Calculated properties

r2SCAN+rVV10 run on PSG with a 1:8 P:Si atomic ratio (modeled as Si32P4O74), reaction P=O + HCl → P(Cl)-OH of one molecule with one P=O bond, at one 1.45 Å bond picked as typical, with the attacked P bonded to O at 1.45, O at 1.55, O at 1.55 and O at 1.59 Å, and the double bond's O to 1 P, in the product (remark: the glass is a bond-switching model) finished: interatomic separation of the attacked P and the double bond's O = 1.57 Å, interatomic distance from the attacked P center to the Cl of the reacting molecule = 2.18 Å, interatomic distance between the reacting molecule's Cl and the migrating H = 3.58 Å, d(O–H) between the double bond's O and the transferred H = 0.98 Å